Calculated properties

| formula | symmetry | case | method | result |
|---|---|---|---|---|
| beta-Ga2O3 | C2/m | Cr on Ga's site, charge +1, spin 1, on the Ga site with 6 O at a mean 2.00 Å, about Cs symmetry, nucleus: Ga with 6 O at 1.93 to 2.10 Å, 3.06 Å from the atom with the most spin, mean of 2 alike | DD-PBE0 on HSE06 geometries | ⁶⁹Ga nuclear quadrupole coupling eQV_zz/h 16.4 MHz; net spin within the atom's Voronoi cell 0.005 electrons |
| GaN | - | N_Ga defect, charge +1, spin 1/2, about C3v symmetry, nucleus: Ga with 4 N at 1.93 to 1.94 Å, 4.9 Å from the atom with the most spin | HSE06 | ⁶⁹Ga nuclear quadrupole coupling eQV_zz/h 5.54 MHz; EFG asymmetry parameter η 0.00; net spin within the atom's Voronoi cell 0.001 electrons; l = 1 component of the spin population in the atom's PAW sphere 0.001 electrons |
| monoclinic InGaZnO4 | P2/m | Au_Ga defect, Ga and Zn ordered in rows, charge +1, spin 1/2, about Cs symmetry, nucleus: Ga with 5 O at 1.89 to 2.10 Å, 2.1 Å from the atom with the most spin | HSE06 | ⁶⁹Ga nuclear quadrupole coupling eQV_zz/h 19.6 MHz; EFG asymmetry parameter η 0.08; net spin within the atom's Voronoi cell -0.005 electrons; Ns↑ − Ns↓ in the atom's PAW sphere -0.002 electrons; l = 1 component of the spin population in the atom's PAW sphere -0.004 electrons |